Calculated properties

We ran a search for surface states (r²SCAN) on CaBePH [P3m1] and found that its computed surface Eg with a semi-local functional is 1.26 eV.
When SrNdAlGeO6 [R3] is calculated with r2SCAN meta-GGA, the average volume per atom is 10.8 Å3/atom.
We ran r2SCAN meta-GGA on AcNiC2(113) surface [P41] (spin polarization neglected) and found that its surface energy is 0.90 J/m².
We ran r2SCAN meta-GGA on Ra3(AsO4)2 [P-3] and found that its density is 5.42 g/cm³, its E_compound − E_competing phases is 146 meV per atom and its cohesive energy is 4.84 eV atom⁻¹.
When lithium metatantalate [P-1] is calculated with r2SCAN meta-GGA, the ΔEf is -2.89 eV atom⁻¹. In experiments on LiTaO3 (hexagonal, R3c), the formation enthalpy is -1419.2 kJ/mol (298 K).
When EuIr4B4 [P42/n] is calculated with r2SCAN meta-GGA, the ΔEf is -0.58 eV atom⁻¹.
When Y2ThGeSi4 [Amm2] is calculated with RPBE, the RPBE-calculated nitrogen adsorption energy ΔE_N* is -0.83 eV.
When V4Pt2C3 [P-3m1] is calculated with r2SCAN meta-GGA, the ΔEf is -0.57 eV atom⁻¹.